DFT results

Within MVS, the (010) surface of Mg2HgSe3 (Cc) (12.7 Å film) is found to have an IP of 6.63 eV.

Zr substituting for Y (Zr_Y) (7-fold site) in Ir2 Pd1 Y4 (#166) (1 out of 16) was studied in PET-OMat-S (machine-learned potential), where its substitution energy equals 0.28 eV.

Ba1 Ga5 Ir2 (#12) was studied in r2SCAN meta-GGA, where its lattice parameter a equals 11.64 Å, its cell parameter along the b axis equals 7.164 Å, its c-axis lattice parameter equals 4.217 Å, its mass density equals 8.814 g/cm^3, its mean nearest-neighbour distance equals 2.574 Å and its Ir–neighbour distance averaged over the 7 closest atoms equals 2.518 Å.

A (100)-oriented surface of Cl2 Fr4 O1 (#139) (t_film = 11.6 Å) was studied in DFT (PBEsol), where its surface energy equals 0.05 J m⁻².